First-principles data

Mg3Ga in Pm-3m, (111) surface, 10.0 Å film | PBEsol | work function Φ: 3.85 eV